Computed values

am-HfO2 with a surface F concentration of 6.7 at./nm², O atom (bonded to C, and to Hf of the surface) of intact adsorbed acetic acid, adsorbate coverage of 0.84 per nm² by r2SCAN on r2SCAN+rVV10 geometries (remark: one small patch, and a learned potential made the glass; the surface is metastable, as it has a lower form; at best metastable, as a reacted form is lower; a bond of the surface opens) → ground-state partial charge on O from Bader analysis -1.26 e, net Bader charge of the core-ionized oxygen atom, core-hole charge included -0.72 e, number of electrons gained by the adsorbate on core-hole formation from Bader analysis, which overestimates the charge transfer 0.15